Calculated properties

According to r²SCAN, an In atom (bonded to 5 O; 3.94 Å from the defect) at interstitial H (charge +1; as a hydroxyl; nearest metals In at 2.6 Å, In at 2.7 Å, In at 2.8 Å, In at 2.9 Å and In at 2.9 Å) in amorphous In$_2$O$_3$ (a-In$_2$O$_3$) (remark: not checked against measurements; a learned potential made the glass; without the cell's charged background, about 0.2 eV higher per unit of positive charge; with the core hole its sign may differ) has an initial-state In 1s binding-energy shift (relative to its element's mean in the defect-free film) of 0.27 eV and an initial-state In 1s binding-energy shift (relative to the same atom without the defect) of 0.14 eV.
At the RPBE//rev-vdW-DF2 level, the reaction N2O* → NO* + N* on Ir(111) precovered with 2.5 Me-amd per nm² (1.61 nm² cell, Me-amd: N,N'-dimethylacetamidinate) (remark: the barrier may be too high, as the path starts above the reactants' lowest state; the clean surface's cell may differ in width) shows an energy of the transition state less that on the clean surface, both relative to the gas of 0.06 eV.
At the optB86b-vdW level, 1L-ZrS$_2$ on polar 1L-CuInP$_2$Se$_6$ (ZrS$_2$ on the polar layer's Cu-bearing face, √3×√3 on 1×1 cells twisted by 30°, polar layer strained to fit with its dipole pointing at the interface) (remark: not checked against measurements; rough, as the gap is nearly or fully closed) shows a valence band maximum relative to the vacuum above of -5.584 eV and a conduction band minimum relative to the vacuum above of -5.459 eV.
At the ωB97M-V//r2SCAN+rVV10 level, the reaction Sr(CO)2* + 2 F* → Sr vacancy + SrF2(CO)2(g) at a top Sr atom (originally bonded to 7 F) on (111)-oriented SrF$_2$ surface (in-plane supercell area: 1.29 nm2) (remark: not checked against measurements; a state may be metastable) shows a desorption energy of the etch product of 4.77 eV.
At the r²SCAN level, lead substituting for gallium in luzonite Ga$_{0.75}$Al$_{0.25}$As (alloy with an ordered atomic arrangement) shows a Bader charge of the Pb atom (defect charge +1) of 0.61 e, a Bader charge of the Pb atom (defect charge 0) of 0.59 e and a Bader charge of the Pb atom (defect charge -1) of 0.58 e.
At the r2SCAN+rVV10//rev-vdW-DF2 level, the elementary step CH$_3$CH$_2$CH$_3$* + * → CH$_3$CH$_2$CH$_2$* + H* on Rh(100) (remark: not checked against measurements) shows a reaction energy (each species adsorbed separately) of -0.18 eV.
At the PW6B95-D3(BJ)//ωB97X-D3(BJ) level, the protonolysis reaction TiCl$_4$(g) + PH$_3$(g) → Ti(PH$_2$)Cl$_3$(g) + HCl(g) (remark: the same calculation in ωB97M-V missed its lab check on activation energies) shows an activation enthalpy at 298 K (from separated reactants, singlet path) of 146.2 kJ/mol.
According to BEEF-vdW on rev-vdW-DF2 geometries, an ordered monolayer of the phosphonic acid C7H9O3P (R-PO(OH)2 → RPO3H* + H*, R = benzyl, H* on a surface anion) on bare (101)-oriented anatase TiO$_2$ substrate (grafting density 5.17 molecules/nm², 2 per simulation cell) (remark: this kind of calculation missed its lab check; such changes were mostly too negative; protons moved, so the layer isn't quite the equation's product) has a change in work function on coating (the step in the vacuum level, with no band bending) of -1.20 eV.
According to DD-PBE0 on HSE06 geometries, Be on B's site next to Si on B's site in h-BN (P63/mmc) (at the measured lattice, charge -1, spin 1/2, about C1 symmetry, nucleus: Be with 3 N at 1.54 to 1.58 Å, part of the defect, 2.51 Å from the atom with the most spin) (remark: this charge is never the stable one) has an isotropic ⁹Be hyperfine coupling a of 0.35 MHz, an axial ⁹Be hyperfine coupling b (A∥ = a + 2b) of -0.43 MHz, a quadrupole coupling eQVzz/h of ⁹Be of 2.41 MHz and a net spin on the atom (in its Voronoi cell) of 0.004 electrons.
According to PBEsol on rescaled r2SCAN geometries, a free-standing 0.4 nm thick (11-20) film of Ni2Al3 (P-3m1) (2 atomic layers, 300 K, current along [1-100]) (remark: not checked against measurements) has a ballistic conductance per width (Fermi level shifted by -0.2 eV) of 6.44 G₀/nm, a ballistic conductance per width (Fermi level shifted by -0.1 eV) of 6.59 G₀/nm, a ballistic conductance per width (Fermi level shifted by +0.1 eV) of 5.35 G₀/nm and a ballistic conductance per width (Fermi level shifted by +0.2 eV) of 4.82 G₀/nm.
At the r2SCAN-D4/SMD//B3LYP-D4 level, the H$_3$O⁺-assisted cleavage of the Si–N bond of Si(NHSiH$_3$)(NH$_2$)$_2$-NH$_2$ (a Si3N4 model cluster) by H$_3$PO$_4$ in water (3 additional explicit water molecules, 1 M preassociated etchant, associative pathway) (remark: this method missed its lab check; the change with temperature is unreliable; ωB97M-V's Si-N barriers are far below those from measured etch rates) shows a log10 of the Eyring rate per bond in s⁻¹ (80 °C, 1 mol/L of preassociated etchant) of 7.6 and a log10 of the Eyring rate per bond in s⁻¹ (160 °C, 1 mol/L of preassociated etchant) of 8.8.
At the r2SCAN+rVV10 level, the band of the wag of NH2 bonded to N (one mode per cell) at the reacting site after the step N-MoF5* + N2H4 → N-MoF4(NHNH2)* + HF (earlier: MoF6 binds at N-H and loses F as HF; one surface proton had also moved) on β-Si3N4(0001) with 6.0 NH2 and 6.0 NH per nm² (1.5 nm² cell) (remark: the product may have lower forms) shows a share of the named motion in the band of 62 %.